At the r2SCAN + spin-orbit coupling level, AlCaIO6 in P-31c shows a r2SCAN gap with the coupling of 3.86 eV.
At the r2SCAN level, CrMg4Pd15 in P4/mmm shows a net magnetic moment of 0.00 μB/atom.
According to r2SCAN, Co25Si9 in P-3 has a net magnetic moment of 0.87 μB/atom.
According to r2SCAN+U, F5GaMn in C2/c has an energy above hull of 10 meV/atom and a density of 4.08 g/cm³. Experimentally, F5GaMn (α, MnCrF5 type, Cmmm) has a density of 4.09 g/cm³ (297 K).
At the HSE06 level, As4SiSr4 in P42/nmc shows a computed least direct gap of 0.98 eV and a computed band gap with spin-orbit coupling of 0.93 eV.
At the r2SCAN + spin-orbit coupling level, Ge2N2O in Cmc21 shows a valence spin splitting of 6 meV and a conduction spin splitting of 0.00 meV.
At the r2SCAN level, Ti8O2N3 in C2/m shows a states at the Fermi level of 0.57 per eV per atom.
According to r2SCAN+rVV10 shifted to the HSE06 gap, C3H8N10O4 in P-1 has an onset of direct absorption at 1 per μm of 3.10 eV, a computed onset above band gap of 0.05 eV, an onset of direct absorption at 10 per μm of 4.09 eV, a direct absorption at 589 nm of 0.00 per μm and an efficiency of an ideal solar cell 0.5 μm thick by direct absorption of 3.2 %.
According to r2SCAN+U, F5LaNi in C2/c has a computed least direct gap of 5.29 eV.
According to r2SCAN, ErRhSn in P-62m has a mean Bader basin volume (Er) of 15.5 Å³, a mean Bader basin volume (Rh) of 23.0 Å³ and a mean Bader basin volume (Sn) of 22.7 Å³.
According to r2SCAN+rVV10, BiLa4Sb3 in I4/mmm (remark: metallic, and in good metals electrons carry most of the heat) has a bulk over shear modulus of 1.71, a longitudinal sound speed of 3.88 km/s, a transverse sound speed of 2.22 km/s, a mean sound speed of 2.47 km/s, a Debye temperature of 224 K and a minimum lattice thermal conductivity of 0.43 W/(m K).
At the HSE06 level, Mn3F8·12H2O in P-1 shows a sizes of the largest moments within atomic spheres (Mn) of 4.26 μB.